{"formula": "ferroelectric orthorhombic HfO2", "case": "Si_Hf-H_i complex, charge 0, spin 1/2, about C1 symmetry, nucleus: Hf with 7 O at 2.09 to 2.28 Å, 3.29 Å from the atom with the most spin", "xc": "HSE06", "remark": "this charge is never the stable one; the electron may be partly the host's own; the isotropic part lacks core polarization", "hafnium-177 hyperfine interaction tensor eigenvalue closest to zero [MHz]": 6.40, "¹⁷⁷Hf principal hyperfine coupling constant (middle by magnitude) [MHz]": 6.51, "¹⁷⁷Hf principal hyperfine coupling constant (largest in magnitude) [MHz]": 8.33}